DFT (r2SCAN) predicts that an O atom (bonded to 1 In and 2 Ga; 3.44 Å from the defect) at an O vacancy holding one H (charge +1; as H on metal; the missing O was bonded to 1 Ga and 2 Zn; nearest metals Ga at 1.7 Å, Zn at 2.0 Å, Ga at 3.0 Å, Zn at 3.1 Å and Ga at 3.7 Å) in amorphous InGaZnO4 of low density (5.53 g/cm³) (remark: not checked against measurements; a learned potential made the glass; without the cell's charged background, about 0.2 eV higher per unit of positive charge; with the core hole its sign may differ) has a ΔEB(O 1s, initial state) with respect to the pristine-film O average of 0.24 eV and an initial-state oxygen 1s core-electron binding energy minus that of the same atom without the defect of -0.06 eV.